At the r2SCAN level, chalcopyrite AgInS2 [I-42d] (+1% uniaxial strain along [100]) shows a lowest optical phonon at the zone centre (negative if imaginary) of 31.10 cm⁻¹.
According to PBEsol, lithium niobite (LiNbO2) [P63/mmc, hexagonal] (+3% [11-20] uniaxial strain) has a lowest optical phonon at the zone centre (negative if imaginary) of 65.83 cm⁻¹.
At the r2SCAN level, GaNaAs [C2/m, monoclinic] ((001) in-plane biaxial strain of -3%, no out-of-plane cell relaxation) shows a lowest optical phonon at the zone centre (negative if imaginary) of 81.02 cm⁻¹.
According to r2SCAN, In4AgNi [P4/mmm, tetragonal] (at 1.5 GPa) has a lowest optical phonon at the zone centre (negative if imaginary) of 75.07 cm⁻¹.
At the PBEsol level, InCdSr [C2/m, monoclinic] shows a lowest optical phonon at the zone centre (negative if imaginary) of 55.95 cm⁻¹, an electron-phonon coupling constant λ of 0.331 and an electrons' mean free path at 300 K of 8.082 nm.
At the r2SCAN level, Ni2PtSi3 [P4/mmm, tetragonal] shows a lowest optical phonon at the zone centre (negative if imaginary) of 20.31 cm⁻¹.
At the PET-OMat-S (machine-learned potential) level, Al4RhRu3 [Cmmm, orthorhombic] shows a lowest optical phonon at the zone centre (negative if imaginary) of 109.3 cm⁻¹.
According to HSE06, InOsMoLi [F-43m, cubic] has a lowest optical phonon at the zone centre (negative if imaginary) of 142.4 cm⁻¹.
According to PBEsol, Al2GaLa2Ge [P-6m2, hexagonal] has a lowest optical phonon at the zone centre (negative if imaginary) of 43.40 cm⁻¹.
At the optB88-vdW level, L10 VIr [P4/mmm] shows a lowest optical phonon at the zone centre (negative if imaginary) of 163.4 cm⁻¹.
According to PBEsol, Zn2MgS2Se [P3m1, trigonal] (+0.5% (0001) biaxial strain) has a lowest optical phonon at the zone centre (negative if imaginary) of 50.99 cm⁻¹, a mean lattice thermal conductivity at 300 K of 12.81 W/(m K), a lattice thermal conductivity across the c axis at 300 K of 14.30 W/(m K), a lattice thermal conductivity along the c axis at 300 K of 9.824 W/(m K) and a mean lattice thermal conductivity at 300 K with a single isotope of each element of 13.41 W/(m K).
According to LDA, TlSiS3 [P-31m, trigonal] has a lowest optical phonon at the zone centre (negative if imaginary) of 23.94 cm⁻¹.